r2SCAN meta-GGA predicts that YMnNiP2 [I-4m2] (remark: metallic, and in good metals electrons carry most of the heat) has a B/G of 1.69, a longitudinal wave velocity of 5.72 km/s, a shear sound velocity of 3.29 km/s, a Debye-averaged speed of sound of 3.66 km/s, a θ_Debye of 443 K and a glass limit of κ_lat of 1.1 W m⁻¹ K⁻¹. r²SCAN shifted to the HSE06 gap predicts that Na6Ge2S7 [C2/c] has a direct absorption edge (α = 1 μm⁻¹) of 3.81 eV, a computed energy difference ΔE (absorption onset minus band gap) of 0.14 eV, a direct absorption edge (α = 10 μm⁻¹) of 4.14 eV, a direct absorption coefficient at 589 nm of 0.00 per μm and a theoretical maximum power conversion efficiency of a 0.5 μm thick solar cell from direct absorption of 0.4 %. r2SCAN meta-GGA gives tetragonal BaMg₂Ga₂ [#139] a DOS at E_F of 0.43 per eV per atom. r2SCAN meta-GGA gives monoclinic CoPt₅ [#12] a minimum Co–Pt interatomic distance of 2.69 Å and a shortest Pt–Pt bond length of 2.69 Å. r2SCAN meta-GGA gives tetragonal Sr₂Zn₇Al [#115] a volume per atom of 20.1 Å³/atom. r2SCAN meta-GGA predicts that tetragonal Zr₂Pd₂Bi [#127] has a number of 6p electrons per bismuth atom in filled states of 3.5 and a Bi 6p-band center vs. E_F (occupied states) of -3.75 eV. r2SCAN meta-GGA gives triclinic Ac₂AgPuO₈ [#2] a saturation magnetic polarisation J_s of 0.061 T. r²SCAN+U predicts that Rb2FeCl2F2 [C2/m] has a hole effective mass along b of 10 mₑ. r²SCAN+rVV10 gives monoclinic Ag₃SbSe₂S₂ [#5] a pressure derivative of the band gap of 54.3 meV/GPa, a computed ∂E_g/∂(ln V) of -2.01 eV, a computed direct-gap volume deformation potential a_V of -2.01 eV and a K of 37.0 GPa. r²SCAN+U+rVV10 predicts that monoclinic LiTlMn₂Cl₆ [#15] has a magnetic transition temperature (MFA) of 64 K and a Curie–Weiss temperature of -65 K. HSE06 hybrid DFT gives tetragonal ordered AgGa₀.₅Al₀.₅Se₂ [#82] a computed band-gap energy of 1.88 eV. r2SCAN meta-GGA gives monoclinic BaYb₂Mo₄O₁₆ [#15] an effective density of states in the valence band at room temperature of 3.7e+20 cm⁻³, a ΔE to next VB (same spin) of 0.00 eV and a magnitude of the VBM offset between spin channels of 0.04 eV.